Computed values

We ran PBEsol on the band of the wag of NH2 bonded to Si (mixed with the bend of NH bonded to Hf and Si; motion of the slab's own bonds; the lower in wavenumber of 2 such; one mode per cell) at the reacting site after the step N-H* + HfCl4 → N-HfCl3* + HCl on β-Si3N4(10-10) with NH2 and NH coverages of 4.5 and 4.5 nm⁻² (simulation cell of 1.3 nm²) (remark: not checked against measurements; the product may have lower forms) and found that its infrared intensity (per cell, field normal to the surface) is 5.9 km/mol.

When a surface In atom (bonded to 3 As, and to N of the adsorbate; level with the adsorbate-free surface's top heavy atom) beside the adsorbed product of the step SiH3(NiPr2) → SiH3* + NiPr2* on bare InAs(110) (coverage 0.64 per nm²) is calculated with HSE06 ΔSCF on r2SCAN+rVV10 geometries (remark: its lab check passed, but had no case like this; its calibration, in a metal, may not carry over; the product may have lower forms), the core-level In 3d5/2 binding energy (from the vacuum level of the adsorbate-free surface, calibrated to one measured line) is 448.74 eV.

When Ge replacing Si complexed with vanadium replacing Si in 4H-silicon carbide (4H polytype, charge 0, spin 1/2, on the hexagonal site of Si and the quasi-cubic site of Si, about Cs symmetry, nucleus: C with 3 Si at 1.86 to 1.89 Å and 1 V at 1.95 Å, 1.95 Å from the atom with the most spin) is calculated with DD-PBE0 on HSE06 geometries, the isotropic ¹³C hyperfine coupling a is -16.4 MHz, the axial ¹³C hyperfine coupling b (A∥ = a + 2b) is -0.82 MHz and the net spin on the atom (in its Voronoi cell) is -0.015 electrons.

When the (Hf_Zr–La_Zr) defect complex in monoclinic zirconia (charge 0, spin 1/2, about C1 symmetry, nucleus: O with 1 O at 2.11 Å, 3 Zr at 2.21 to 2.25 Å and 1 Hf at 2.50 Å, 2.11 Å from the atom with the most spin) is calculated with r2SCAN on HSE06 geometries (remark: a lower, rearranged state exists), the quadrupole coupling eQVzz/h of ¹⁷O is -6.87 MHz and the net spin on the atom (in its Voronoi cell) is 0.445 electrons.

We ran HSE06 on Sn_Hf in hafnium silicate (I41/amd) (charge -1, spin 1/2, about D2d symmetry, nucleus: Sn with 8 O at 2.20 to 2.40 Å, part of the defect and with the most spin) (remark: this charge is never the stable one; the isotropic part lacks core polarization) and found that its isotropic ¹¹⁹Sn hyperfine coupling a is -32791 MHz and its axial ¹¹⁹Sn hyperfine coupling b (A∥ = a + 2b) is -7.25 MHz.

We ran r²SCAN on an O atom (bonded to 2 In and 2 Zn; 3.25 Å from the defect) at an O vacancy (charge +2; the missing O was bonded to 1 In and 3 Zn; nearest metals Zn at 2.2 Å, Zn at 2.4 Å, Zn at 2.4 Å, In at 2.6 Å and Zn at 3.1 Å) in amorphous oxide of In and Zn in the atomic ratio 1:3 (remark: such values missed their lab check; a learned potential made the glass) and found that its quadrupole coupling C_Q of ¹⁷O is -2.78 MHz and its field-gradient asymmetry η is 0.45.

We ran r2SCAN on HSE06 geometries on the (F_O–W_Hf) defect complex in HZO (Pc) (polar orthorhombic phase, Hf and Zr in alternate (001) planes, charge 0, spin 3/2, on the O site with 2 Hf and 1 Zr at a mean 2.11 Å, about C1 symmetry, nucleus: W with 5 O at 2.04 to 2.16 Å and 1 F at 2.20 Å, part of the defect and with the most spin) and found that its net spin on the atom (in its Voronoi cell) is 2.136 electrons.

We ran RPBE//rev-vdW-DF2 on SiH2I2* → SiH2I* + I* over Si-terminated NiSi2(111) in the presence of 5.2 CH2CHCH2 per nm² (A = 1.15 nm²) (remark: the surface itself rearranges; the layer has a lower arrangement that the search missed; the barrier may be too high, as the path starts above the reactants' lowest state; the layer rearranges into a higher form than its reference, and a lower one may exist; the search may have missed a lower arrangement of the layer; only an estimate, as no saddle converged) and found that its reverse activation barrier from the separately adsorbed products is 1.72 eV.

When a suspended 0.47 nm diameter [100]-oriented nanowire of platinum dialuminide (Fm-3m) (wire stoichiometry Al4Pt2, 6 atoms in the 1D unit cell) is calculated with PBEsol + non-self-consistent spin-orbit coupling on rescaled r2SCAN geometries, the computed band gap is 0.04 eV. Experimentally, undoped PtAl2 (Fm-3m) has a band gap of 0 eV (a metal, no gap).

We ran ωB97M-V//r2SCAN+rVV10 on BCl3 adsorbed on hydroxylated α-Al2O3(0001), with 5.1 terminal OH and 5.1 bridging OH per nm² (coverage 0.73 per nm², intact) (remark: not checked against measurements; at best metastable, as a reacted form is lower in r2SCAN+rVV10) and found that its adsorption energy (negative if bound) is -1.42 eV.

We ran r²SCAN on Hf migration by the vacancy mechanism in TiC (Fm-3m) (on Ti's site, paired with a vacancy of Ti) and found that its Bader charge of Hf (at the transition state) is 1.75 e, its magnetic moment of Hf (at the transition state) is 0 μB, its relaxation volume (at the transition state) is 11.8 Å³ and its shortest Hf-C distance (at the transition state) is 2.00 Å.

We ran optB88-vdW//rev-vdW-DF2 on the reaction Ru(PhEt)(chd)* → Ru(chd)* + PhEt* on Ru(10-15) precovered with 5.9 CO per nm² (1.69 nm² cell, PhEt: ethylbenzene, chd: 1,3-cyclohexadiene) (remark: the same calculation in rev-vdW-DF2 missed its lab check on clean surfaces' barriers; the clean surface's value is doubtful) and found that its energy of the transition state less that on the clean surface, both relative to the gas is 1.08 eV.

We ran r2SCAN with half a core hole on an O atom (neighbours Zn at 1.88 Å (which has 4 O), Zn at 1.91 Å (4 O), Zn at 1.95 Å (5 O); 2.32 Å from the defect) at an O vacancy (charge 0; the missing O was bonded to 2 Ga and 2 Zn; nearest metals Ga at 1.4 Å, Ga at 1.6 Å, Zn at 2.1 Å, Zn at 2.6 Å and Ga at 3.4 Å) in amorphous oxide of Ga and Zn in the atomic ratio 2:1 (remark: such values missed their lab check; a learned potential made the glass) and found that its shift of the onset of the O K-edge absorption (relative to the same atom without the defect) is -0.95 eV and its shift of the centroid of the O K-edge absorption (relative to the same atom without the defect) is -0.32 eV.

We ran HSE06 on r2SCAN geometries on an O atom (bonded to 3 In and 1 Zn; to 3 In without the defect; 3.35 Å from the defect) at interstitial H (charge -1; as a hydroxyl; nearest metals Zn at 2.5 Å, Zn at 2.6 Å, Ga at 2.7 Å, In at 2.9 Å and Zn at 3.0 Å) in amorphous oxide with a metal composition of In:Ga:Zn = 1:1:2 (remark: such values missed their lab check; a learned potential made the glass; metals trap two of the electrons, and in HSE06 such forms are almost never as stable as charge +1; includes a lasting rearrangement of the glass) and found that its quadrupole coupling C_Q of ¹⁷O is 2.11 MHz.

When interstitial O in non-crystalline In-Zn oxide of metal ratio In:Zn = 5:1 (at a site where it rests at charge 0 as a peroxide ion, with O bonded to In at 2.31 Å, In at 2.36 Å, In at 2.42 Å, and O bonded to Zn at 2.06 Å, In at 2.20 Å, In at 2.39 Å) is calculated with HSE06 (relaxed in HSE06) (remark: a learned potential made the glass; not checked against measurements, and a related check on crystals missed; one site in one model; a lower form of another sort isn't counted), the transition level below conduction band (0/-1) is -0.22 eV and the transition level below conduction band (-1/-2) is 0.89 eV.

When the (As_N–Li_Ga) defect complex in hexagonal gallium nitride (charge state 0) is calculated with r²SCAN (remark: such values missed their lab check; HSE06 may give another structure), the initial-state N 1s binding-energy shift from the perfect crystal (mean over 2 atoms 2.1 Å from the defect's centre, the lower in value of 2 sorts there) is -0.33 eV, the initial-state N 1s binding-energy shift from the perfect crystal (one atom 2.1 Å from the defect's centre, the higher in value of 2 sorts there) is -0.20 eV, the initial-state N 1s binding-energy shift from the perfect crystal (mean over 3 atoms 4.0 Å from the defect's centre) is 0.06 eV and the initial-state N 1s binding-energy shift from the perfect crystal (mean over 2 atoms 4.6 Å from the defect's centre) is 0.27 eV.